We ran PET-OMat-S (machine-learned potential) on orthorhombic Ir2TiB4 (space group Immm) and found that its formation energy per atom is -0.47 eV atom⁻¹.

When monoclinic Ni3Pt3Co2 (space group Pm) is calculated with PET-OMat-S (machine-learned potential), the formation energy per atom is -0.08 eV atom⁻¹.

We ran r²SCAN+rVV10 on Sn2SBr2 (space group R-3m) and found that its formation energy per atom is -0.77 eV atom⁻¹.

When monoclinic In8Al2P8BiSb (space group Pm) is calculated with DFT-PBEsol, the formation energy per atom is -0.16 eV atom⁻¹.

We ran DFT (LDA) on monoclinic Ag6Au2Fe (space group C2/m) (remark: doubtful: it includes the strain energy of another functional's geometry) and found that its formation energy per atom is 0.11 eV atom⁻¹.

When monoclinic CH4N2Te (space group P2_1/c) is calculated with DFT (LDA) (remark: doubtful: it includes the strain energy of another functional's geometry), the formation energy per atom is -0.17 eV atom⁻¹.

We ran DFT-PBEsol on tetragonal VGe2 (space group I4/mmm) and found that its formation energy per atom is -0.23 eV atom⁻¹.

When monoclinic UNa2O3 (space group C2/m) is calculated with DFT (r2SCAN), the formation energy per atom is -2.65 eV atom⁻¹.